Simulation summary

Compound	Symmetry	System	Method	Remark	Result
β-Si3N4(0001) with 6.0 NH2 and 6.0 NH per nm²	-	C atom (in C2H5Zn; bonded to 3 H and C) of the adsorbed product of the step N-H* + ZnEt2 → N-ZnEt* + C2H6, coverage 0.67 per nm²	PBEsol ΔSCF on r²SCAN+rVV10 geometries	its lab check passed, but had no case like this; the product may have lower forms	C 1s core ionization energy (relative to the vacuum level of the surface with no adsorbate, calibrated using one experimental peak) 288.77 eV
Mo in place of one Cu atom 1.8 Å below the Cu(100) surface	-	-	rev-vdW-DF2	this method missed its lab check on pure metals	substitution energy E_sub (Mo on the Cu site, elemental solid reference states) 1.73 eV; impurity segregation energy, E(this site) − E(same site type 5.4 Å deep) 0.03 eV
the reaction CHOH* → HCO* + H* on Al/Co-terminated CoAl(110)	-	-	rev-vdW-DF2	not checked against measurements	surface reaction energy ΔE, each adsorbate in its own cell -1.12 eV
cubic CoSi (cobalt monosilicide)	No. 198	free-standing (100) nanofilm (thickness 0.66 nm), 12 atomic layers, both faces Co/Si-terminated and cut 0.87 Å above the next Co/Si layer, with 5.2 H atoms/nm² adsorbed in an ordered layer on the top face, 300 K, current along the less conductive in-plane <100> axis	PBEsol on rescaled r²SCAN geometries	not checked against measurements	G_ball/W (ΔEF = -0.2 eV) 1.87 G₀/nm; G_ball/W (ΔEF = -0.1 eV) 2.97 G₀/nm; G_ball/W (ΔEF = +0.1 eV) 3.27 G₀/nm; G_ball/W (ΔEF = +0.2 eV) 2.09 G₀/nm
amorphous Al2O3 with 7.2 OH per 100 Å² of surface	-	reaction O-H* + Ru(tmm)(CO)3 → O-Ru(CO)3(tmm·H)* (Ru(tmm)(CO)3 = tricarbonyl(trimethylenemethane)ruthenium) at a full inhibitor layer of ethanol (bound by EtOH + OH* → C2H5O* + H2O; 5.4 per nm²), 1.11 nm² cell, gas at 10 Pa	transition-state theory on rev-vdW-DF2//r²SCAN+rVV10	not checked against measurements; from a constrained structure, not a true saddle; one patch of a glass that a learned potential made; the final products' energy is unknown; the slab has a lower form; with estimated vibrations	log10 of the site-normalised net rate (s⁻¹) at 150 °C, parallel reactions not considered -52.4; log10 of the site-normalised net rate (s⁻¹) at 250 °C, parallel reactions not considered -42.7; log10 of the site-normalised net rate (s⁻¹) at 350 °C, parallel reactions not considered -36.1
two-atom system of uncharged Ne and As in free space	-	lowest electronic state found, classical scattering by the repulsive part of the potential, by centre-of-mass energy	scalar-relativistic Hartree-Fock	not checked against measurements	diffusion cross section at 100 eV 2.75 Å²; diffusion cross section at 300 eV 1.66 Å²; diffusion cross section at 1000 eV 0.790 Å²; diffusion cross section at 3000 eV 0.357 Å²
reaction Ti(N(CH3)2)2(CH3)Cl* + H* → Ti(N(CH3)2)2Cl* + CH4* on Al-terminated γ-TiAl(110)	-	-	harmonic transition-state theory on RPBE//rev-vdW-DF2	-	log10 of the forward reaction rate per site in s⁻¹ at unit coverages and 200 °C 1.5; log10 of the forward reaction rate per site in s⁻¹ at unit coverages and 300 °C 3.7; log10 of the forward reaction rate per site in s⁻¹ at unit coverages and 400 °C 5.2; 300 °C reverse rate constant per site at unit coverages, log10(k/s⁻¹) -7.1
hexagonal MoP (molybdenum phosphide)	No. 187	freestanding 0.95-nm-diameter nanowire oriented along the [2-1-10] direction, 16 atoms per repeat, as Mo8P8, 300 K, current along the wire	DFT-r2SCAN	not checked against measurements; magnetic here, unlike the bulk, perhaps spuriously	ballistic conductance 4.53 G₀; area-normalized ballistic conductance 0.493 ×10¹⁵ S/m²; specific ballistic conductance (G/A) divided by its bulk value 0.822; electrical conductivity normalized to the bulk value for the same constant relaxation time 0.461; G↑/(G↑ + G↓) in the ballistic limit (↑ = majority spin) 45 %
CaHg2	P6/mmm	r2SCAN structure	r²SCAN+SOC + Boltzmann transport with a constant relaxation time	the same calculation in r2SCAN missed its lab check on Hall coefficients for a constant mean free path	ordinary low-field Hall coefficient RH for B ∥ a at 295 K (negative for electrons) 1.53 ×10⁻¹⁰ m³/C; ordinary Hall coefficient R0 in the low-field limit (T = 295 K, H ∥ c, negative for electrons) 13.6 ×10⁻¹⁰ m³/C; directionally averaged low-field Hall coefficient R0 at T = 295 K 5.56 ×10⁻¹⁰ m³/C
pseudomorphic Pd film on the bare ZrN(100) surface	-	-	RPBE	the same calculation in r2SCAN+rVV10 missed its lab check on wetting	cohesive energy per atom of the first monolayer on the substrate, including film–substrate bonding, vs. free atoms (positive = bound) 2.72 eV
monoclinic HfO2	P21/c	Ni on Hf's site, charge -2, spin 1, about C1 symmetry, nucleus: O with 1 Ni at 1.97 Å and 2 Hf at 1.97 to 2.06 Å, 1.97 Å from the atom with the most spin	DFT-HSE06	-	isotropic hyperfine interaction with the oxygen-17 nucleus -24.2 MHz; ¹⁷O anisotropic HFCC A_aniso (A∥ = A_iso + 2A_aniso) -4.96 MHz; ¹⁷O CQ -1.06 MHz; asymmetry parameter η 0.48; local spin population from Voronoi analysis 0.047 electrons; local s-channel spin population (PAW-sphere projection) 0.006 electrons
nitrided SiO2 film on the polar 4H-SiC surfaces	-	C atom (bonded to 4 Si at 1.74 to 1.85 Å; 2.2 Å from the defect's centre; 1.8 Å into the 4H-SiC from the interface at the Si face (0001) of 4H-SiC) at a C dangling bond (backed by three Si, a C adatom over a second-layer C) (charge 0; spin moment 1 μB; 0.4 Å into the amorphous SiO2 from the interface at the Si face (0001) of 4H-SiC) in a stack	HSE06 ΔSCF	atoms' shifts narrowly missed their lab check; one small model of the interface; the mean of any spin-split line	ΔBE (C 1s, same atom, with defect minus without) 0.25 eV
bare Ru(0001) slab	-	reaction [C6H5N]H* + AlEt3 → [C6H5N]AlEt2* + C2H6 (AlEt3 = triethylaluminium) at a full inhibitor layer of aniline (bound by aniline → C6H6N* + ½ H2; 1.9 per nm²), 1.57 nm² cell, gas at 10 Pa	transition-state theory on optB88-vdW//r²SCAN+rVV10	not checked against measurements; a higher saddle may lie on the way; with estimated vibrations	log10 of the first-order rate constant for reaction of the adsorbed species, in s⁻¹, at 250 °C 2.5
interstitial H in amorphous Ga2O3	-	180-atom sample no. 6	DFT-r2SCAN	a learned potential made the glass; the activation energy is too high, to judge by measurements	effective long-range hopping barrier with the deepest site as energy zero, charge +1 1.67 eV
the reaction H2O* → OH* + H* on Mo(110)	-	-	rev-vdW-DF2	-	r(O···H) of the scissile bond in the transition structure 1.19 Å; transition-state imaginary-mode wavenumber with immobile slab atoms, sign dropped 1144 cm⁻¹; q_Bader(ads) at the TS -0.37 e; zero-point energy contribution to the forward activation barrier -0.18 eV
Si4O5N2 on Si(001)	-	O atom (bonded to 2 Si at 1.62 to 1.64 Å with an angle of 131°; 0.2 Å from the defect's centre; 3.2 Å into the amorphous Si4O5N2 from the interface) at an N vacancy (charge -1; 3.0 Å into the amorphous Si4O5N2 from the interface) in a stack	HSE06 ΔSCF	atoms' shifts narrowly missed their lab check; one small model of the interface; atoms move off their sites	ΔBE (O 1s, same atom, with defect minus without) -0.02 eV
dissociative (e,2e) reaction of gas-phase ReO2 leading to neutral ReO and the O⁺ ion	-	-	ωB97M-V//ωB97X-D3(BJ)	not checked against measurements; a ground state's spin is unsure; lacks the spin-orbit correction	thermochemical onset at 0 K 20.41 eV
rock-salt MgO supercell with 1 of its 16 Mg atoms replaced by Be	-	(111) film clamped to the lattice of NbN, space group Cm, pseudocubic axes a ≤ b ≤ c, single domain at 0 K and fixed strain	DFT (LDA)	the same calculation in r2SCAN+rVV10 missed its lab check; r2SCAN+rVV10 misses the rise in permittivity seen in real (Be,Mg)O films	lowest eigenvalue of ε(0) 11.7; middle eigenvalue of the static dielectric tensor 12.4; maximum static dielectric eigenvalue ε_max 12.7
CH2 adsorbed on Si(100)-(2×1), with one H on each dimer atom	-	coverage 0.85 per nm², reacted: CH3 (with H from the surface, on Si)	ωB97M-V//r²SCAN+rVV10	not checked against measurements; other products may be lower	energy change on reactive adsorption of the gas-phase molecule (negative if exothermic) -5.01 eV
reactant-side complex (WCl5 + HOSiH2OSiH2OH → W(OSiH2OSiH2OH)Cl4 + HCl, gas phase)	-	doublet; path: proton relay through the neighboring OH; second reactant: a molecular model of a pair of neighbouring silanols; surface modeled: silica	ωB97M-V//ωB97X-D3(BJ)	not checked against measurements; strong spin-orbit coupling is left out	ΔH_298 with respect to the isolated reactants -85.9 kJ mol⁻¹
tetragonal Zr2Ni2Sn	No. 127	-	DFT-HSE06	not checked against measurements; the lattice has imaginary phonons at 295 K in one or more functionals	ρ₀λ product along a (constant mean free path approximation) 47.1 ×10⁻¹⁶ Ω m²; ρλ along the c axis at constant λ 8.06 ×10⁻¹⁶ Ω m²; ρλ averaged over directions at constant λ 18.0 ×10⁻¹⁶ Ω m²
wurtzite AlN co-doped with Zn (8.33% of cation sites) and Si (8.33% of cation sites)	-	(0001) film at -2% biaxial strain, one quasi-random Al40Zn4Si4N48 cell	r²SCAN+rVV10	the same calculation in HSE06 missed its lab check	calculated Eg (counting any defect levels) 4.00 eV
amorphous SiO2 with 4.1 OH per 100 Å² of surface	-	Hf(NO3)4 adsorbed on a full inhibitor layer of bis(dimethylamino)dimethylsilane (bound by SiMe2(NMe2)2 + H* → SiC4H12N* + C2H7N; 2.1 per nm²), 1.45 nm² cell	transition-state theory on r²SCAN+rVV10	not checked against measurements; one patch of a glass that a learned potential made; the slab has a lower form; with estimated vibrations	log10 of the rate coefficient for molecular desorption in s⁻¹ at 150 °C 12.4
gas-phase reaction Ir(Me-amd)(chd) + H2 → IrH(chd) + HMe-amd	-	Me-amd: N,N'-dimethylacetamidinato, chd: 1,3-cyclohexadiene	transition-state theory on r²SCAN-D4//PBE0-D3(BJ)	not checked against measurements; the saddle lies below the separated products; oxidative addition wasn't searched	log10 of the pseudo-first-order rate constant in s⁻¹ at 100 Pa of co-reactant and 200 °C -5.0; log10 of the pseudo-first-order rate constant in s⁻¹ at 100 Pa of co-reactant and 300 °C -2.2; log10 of the pseudo-first-order rate constant in s⁻¹ at 100 Pa of co-reactant and 400 °C -0.3